Q: What does vdW-DF-cx give for the (110) surface of orthorhombic K2Li2SnTe4 [Fmm2] (slab thickness = 17.3 Å)?
A: The ionization potential (IP) is 5.50 eV.

Task: estimate the DFT-r2SCAN result for a 2D form of AgBSe2.
Answer: electron affinity 4.13 eV

Q: What does SevenNet-0 (machine-learned potential) give for the (11-20) surface of rhombohedral Ag5Al3 [R3m] (slab thickness = 5.8 Å)?
A: The surface energy γ is 0.84 J m⁻².

Task: estimate the r2SCAN+rVV10 result for a neutral Fe-site vacancy (13-fold site) in hexagonal Fe6Al2B [P-62m] (calculated in a cell of 27 atoms).
Answer: density of states N(E) averaged over approximately E_F ± 0.4 eV 0.490 states/eV per atom, spin polarisation in the vicinity of the Fermi level -47.69 %, total magnetic moment per cell 40.9 Bohr magnetons and highest spin moment of any atom 2.703 Bohr magnetons

Task: estimate the DFT-r2SCAN result for Ge2Si [P31m].
Answer: unit-cell edge length a 6.815 Å and unit cell dimension c 6.498 Å

Q: What does r2SCAN+rVV10 give for a neutral As-site vacancy (site 1 of 3) in monoclinic ordered InP0.5As0.5 [Pm] (24-atom cell, μ_i = μ_i(pure element)) (remark: doubtful: it includes the strain energy of another functional's geometry)?
A: The E_f is 2.82 eV.

Q: What does r2SCAN+D3(BJ) give for the (001) surface of orthorhombic SrSnO3 [Pnma] (11.4 Å film) (remark: doubtful: it includes the strain energy of another functional's geometry)?
A: The surface energy γ is 1.62 J m⁻².

Q: What does DFT (LDA) give for the (110) surface of tetragonal ScPt2In [P4/mmm] (slab thickness = 7.3 Å)?
A: The density of states N(E) averaged over approximately E_F ± 0.2 eV is 0.355 states/eV per atom.

Q: What does DFT-PBEsol give for the (110) surface of tetragonal Zr5VRu4 [P4/mmm] (slab thickness = 6.8 Å) (remark: doubtful)?
A: The surface energy γ is 2.24 J m⁻².

Task: estimate the DFT-PBEsol result for a neutral interstitial H atom in tetragonal ordered W0.5Mo0.5 [P4/nmm] (tungsten-rich, 32 atoms/cell).
Answer: E_f 0.57 eV

Task: estimate the DFT-PBEsol result for an In substitutional on P (site 2 of 5) in monoclinic BeP2 (beryllium diphosphide) [C2/c] (1 out of 32).
Answer: substitutional energy 2.33 eV

Task: estimate the PBEsol+DMFT result for a Pd substitutional on Ag (next to 5 Ag, 4 Sc and 1 Ti) in tetragonal ScTiAg4 [P4/mmm] (1 out of 16).
Answer: maximum dynamically screened moment of a d shell in the paramagnetic state 0.664 Bohr magnetons and max. instantaneous d moment 1.793 Bohr magnetons

Q: What does OFR2 give for a Hf substitutional on Ta in tetragonal TaNb2Rh3 [P4/mmm] (1 out of 4)?
A: The density of states N(E) averaged over approximately E_F ± 0.4 eV is 0.834 states/eV per atom.

Task: estimate the DFT (LDA) result for the (100) surface of Zr2Ni2Ag [P4/mbm] (10.5 Å film) (remark: doubtful: it includes the strain energy of another functional's geometry).
Answer: surface energy γ 2.24 J m⁻²

Task: estimate the GAM result for the (100) surface of tetragonal Rb2NiH4 [I4/mmm] (slab thickness = 11.7 Å).
Answer: electron affinity 1.94 eV

Task: estimate the DFT-HSE06 result for a neutral Cd-on-Zn antisite defect (site 1 of 3) in monoclinic Cd2HgZn3S6 [Pm] (24-atom cell, μ_i = μ_i(pure element)).
Answer: E_f 0.45 eV

Q: What does DFT (LDA) give for orthorhombic Mn2Fe3Ni7 [F222]?
A: The density of states N(E) averaged over approximately E_F ± 0.4 eV is 1.323 states/eV per atom, the spin polarisation in the vicinity of the Fermi level is -17.76 % and the highest spin moment of any atom is 2.863 Bohr magnetons.

Q: What does DFT-r2SCAN give for the (11-20) surface of trigonal SrRuFeO6 [P312] (slab thickness = 5.0 Å)?
A: The surface energy γ is 0.58 J m⁻².

Task: estimate the DFT-PBEsol result for tetragonal ordered Pb5MgTe2.5Se3S0.5 [I4mm] (remark: doubtful: the cell and its end members may not have kept one structure).
Answer: energy of mixing ΔE_mix (reference states: Pb5MgSe3S3 and Pb5MgTe3Se3, both in space group P4/mmm) 3.990 meV/atom

Q: What does DFT-HSE06 give for the (100) surface of orthorhombic ordered In0.8Ga0.2P0.6As0.4 [Imm2] (slab thickness = 6.2 Å)?
A: The ionization potential (IP) is 5.56 eV.

Q: What does mBEEF give for rhombohedral Rb4BeP2 [R-3m]?
A: The harmonic average of the effective mass of holes over crystal directions is 2.218 m_e.

Task: estimate the N12 result for an Al substitutional on Zn in tetragonal Rh2Zn [I4/mmm] (1 out of 9).
Answer: density of states N(E) averaged over approximately E_F ± 0.4 eV 1.182 states/eV per atom

Q: What does MVS give for rhombohedral ordered Zr0.8Ti0.2N [R-3m]?
A: The density of states N(E) averaged over approximately E_F ± 0.4 eV is 0.344 states/eV per atom.

Task: estimate the HSEsol result for monoclinic Nb2WSi3Ge3 [C2].
Answer: v_t (polycrystal) 4.274 km/s and Debye temperature from elastic constants 575.0 K

Q: What does DFT (LDA) give for the (101) surface of tetragonal WRh2 [I4_1/amd] (slab thickness = 7.6 Å)?
A: The vacuum work function is 4.92 eV.

Task: estimate the DFT-HSE06 result for a Hf substitutional on Mo in 2H-molybdenum(IV) telluride [P6_3/mmc] (1 out of 8) (remark: doubtful: it includes the strain energy of another functional's geometry).
Answer: substitutional energy -0.45 eV

Q: What does DFT-PBEsol give for a neutral Ba vacancy (site 1 of 2) in KBa2TlI6 [R3] (30-atom cell, from the pure elements)?
A: The E_f is 6.64 eV.

Q: What does DFT-PBEsol give for a Ta substitutional on Ag in tetragonal Ti2Ag [I4/mmm] (1 out of 9)?
A: The substitutional energy is 1.13 eV.

Q: What does DFT-r2SCAN give for trigonal Hf6InGaN [P3m1]?
A: The density of states N(E) averaged over approximately E_F ± 0.4 eV is 0.752 states/eV per atom and the energy of mixing ΔE_mix (reference states: Hf6In2N and Hf6Ga2N, both in space group P-3m1) is 10.28 meV/atom.

Task: estimate the r2SCAN+SOC result for Pt substituting for Ni in TiNi2Cu [P4/mmm] (6.25% Pt).
Answer: density of states N(E) averaged over approximately E_F ± 0.4 eV 0.468 states/eV per atom

Q: What does SevenNet-l3i5 (machine-learned potential) give for monoclinic Ba3ScAlBi4 [Cm]?
A: The v_t (polycrystal) is 1.172 km/s and the Debye temperature from elastic constants is 117.1 K.

Task: estimate the SevenNet-l3i5 (machine-learned potential) result for a N substitutional on O (2-fold site) in rhombohedral CaGa2As2O7 [R32] (1 out of 21).
Answer: substitutional energy 4.30 eV